Calculated properties

When a Zn atom (bonded to 4 O at 1.92 to 2.02 Å) (the higher in coupling of 2 such) in amorphous gallium zinc oxide with an atomic Ga:Zn ratio of 1:1 (quenched sample no. 4, free of defects) is calculated with LAK on r2SCAN geometries (remark: such values missed their lab check; a learned potential made the glass; the sign means little, as η is near 1), the ⁶⁷Zn NQCC (C_Q) is 14.8 MHz.
When the reaction Zn* + F* + HCOOH(g) → Zn(HCOO)* + HF(g) at the added Zn atom (originally bonded to 5 F) on ZnF2(110) with one added ZnF2 unit (1.65 nm² cell) is calculated with HSE06-D3(BJ)//r2SCAN+rVV10 (remark: not checked against measurements), the ΔE_rxn for the ligand-uptake step is -0.63 eV.